DFT results

| formula | space group | theory | density of states within about 0.4 eV of the Fermi level [states/eV per atom] | shear modulus (Hill average) [GPa] | Young's modulus (Hill average) [GPa] | Poisson's ratio (Hill average) | longitudinal speed of sound in a polycrystal [km/s] | transverse speed of sound in a polycrystal [km/s] |
|---|---|---|---|---|---|---|---|---|
| NbSn₂ | Fddd | r2SCAN meta-GGA | 0.494 | 50.44 | 130.2 | 0.291 | 4.593 | 2.493 |